* CuAu-I AlGaAs2, arsenic-site tellurium, atomically ordered alloy: DD-RSH-CAM + a hydrogenic model with r2SCAN's band mass (remark: not converged with the cell's size; this method missed its lab check) E(+/0) - E_VBM 2.00 eV, donor ionization energy (+/0) 0.02 eV
* the gas-phase reaction Mo(N(CH3)2)4 + cyclo[NHSiH2NHSiH2] → Mo(cyclo[NSiH2NHSiH2])(N(CH3)2)3 + HN(CH3)2, second reactant: a molecular model of a silazane ring of two Si; surface modeled: silicon nitride: ωB97M-V//ωB97X-D3(BJ) transmission coefficient κ (Eckart tunneling, highest TS, 100 °C) 2.6, transmission coefficient κ (Eckart tunneling, highest TS, 200 °C) 1.8, transmission coefficient κ (Eckart tunneling, highest TS, 300 °C) 1.5, transmission coefficient κ (Eckart tunneling, highest TS, 400 °C) 1.3
* wurtzite-structure AlN containing 8.33 at.% beryllium and 8.33 at.% tin relative to total cations, stress-free, single Al40Be4Sn4N48 special quasirandom structure, collective polarization reversal through the hexagonal-BN-like intermediate: DFT (r2SCAN) (remark: the same calculation in r2SCAN+rVV10 missed its lab check; real films switch at far lower fields) forward-switching intrinsic E_c, from the steepest gradient of the energy–polarization path 27.7 MV/cm, intrinsic coercive field from the maximum slope of the switching path, backward 28.7 MV/cm
* amorphous In-Zn mixed oxide with a molar In-to-Zn ratio of 2:1, O atom (bonded to 3 In and 1 Zn; 3.96 Å from the defect) at interstitial H (charge -1; as H on metal; nearest metals In at 1.9 Å, In at 1.9 Å, In at 2.5 Å, In at 3.1 Å and In at 3.4 Å): DFT (r2SCAN) (remark: such values missed their lab check; a learned potential made the glass; the structure isn't a minimum in HSE06; usually not the lowest form at this charge; includes a lasting rearrangement of the glass; the sign means little, as η is near 1) ¹⁷O quadrupole coupling constant (C_Q) -1.56 MHz, EFG asymmetry parameter η 0.98
* aqueous Mo-O scission with HBr as the etching species (MoO2(OH)-OMoO2OH cluster for MoO3), pathway with the new ligand coordinating to the metal first, 3 additional explicit waters, preformed etchant complex at 1 mol/L: ωB97M-V/SMD//B3LYP-D4 (remark: this method missed its lab check; the vibrations don't confirm a saddle; includes the metal's uptake of water; the metal may hold too few waters; forms with a further bridge, which can be much lower, were left out) ΔE_elec of the Mo–O bond-breaking transition state TS2 vs. separated reactants -38.9 kJ/mol
* fluorinated α-Al2O3(0001), with 15.3 F per nm², reaction Al* + 3 F* + 3 CH3SH(g) → Al vacancy + Al(SCH3)3(g) + 3 HF(g) at a top Al atom (originally bonded to 3 O and 3 F), 1.37 nm² cell: ωB97M-V//r2SCAN+rVV10 (remark: r2SCAN+rVV10 missed its lab check on which materials etch) overall reaction energy per removed atom 6.96 eV
* fluorinated m-HfO2(001) with 7.6 bridging F/nm², F atom (bonded to C; one of 2 alike) of intact adsorbed CHF3, surface coverage 0.95 nm⁻²: HSE06 ΔSCF on r2SCAN+rVV10 geometries (remark: not checked against measurements; one of several forms of this termination; the surface is metastable, as it has a lower form) chemical shift ΔE_b of the fluorine 1s binding energy relative to fluorine bonded to carbon in CHF3 vapour -0.24 eV
* aqueous [Sr(C2O4)(OH)(H2O)5]⁻, distorted dodecahedral, singlet, ligand bound by 2 carboxyl O; ligand, in any protonation state: oxalate: ωB97M-V/SMD//B3LYP-D4 with no outer waters min. WBI, Sr–O(ligand carboxyl) 0.05, highest Sr–O(carboxyl) Wiberg bond order 0.06, Wiberg bond order of the Sr–hydroxide bond 0.07, minimum strontium–water Wiberg bond index 0.03, largest Sr–O(water) Wiberg bond index 0.05
* reaction tmm* → CH2CCH2* + CH2* on Hf/N-terminated HfN(100), tmm: trimethylenemethane: rev-vdW-DF2 (remark: not checked against measurements) ΔE_r (each adsorbed species calculated separately) 1.45 eV
* subsurface C (interstitial) at stepped Ru(10-15), energetically most favourable site up to 2.15 Å into the slab, at 1.0 C atoms per square nanometre: rev-vdW-DF2 signed vertical distance of C above the clean slab's top atoms -0.68 Å, r(C–nearest Ru) 1.84 Å, net Bader charge of C -0.58 e
* gaseous ZnCl(NMe2), name: chloro(dimethylamido)zinc: binary-encounter-Bethe (BEB) theory on Hartree-Fock orbitals with an ωB97M-V threshold (remark: this method missed its lab check) maximum total electron-impact ionization cross section 13.5 Å²
* a-Y2O3, reaction Y-O + NH3 → Y-NH2 + H-O of one molecule with one Y-O bond, one scissile bond of 2.12 Å picked for a low-energy TS, attacked Y centre bearing 5 O, departing O bearing 4 Y at 96°, 98° and 160° to the scissile bond: rev-vdW-DF2 on r2SCAN+rVV10 geometries (remark: the same calculation in r2SCAN+rVV10 missed its lab check on reaction energies; a learned potential made the glass; other bonds change too; the search is unsure in glasses with a metal; the attacked bond doesn't fully break) reaction energy ΔE referenced to the isolated molecule and the bare glass, negative if favorable -0.29 eV